First-principles data

rhombohedral Ca4N2HBr [R-3m] was studied in DFT (PBEsol), where its static k value equals 15.3.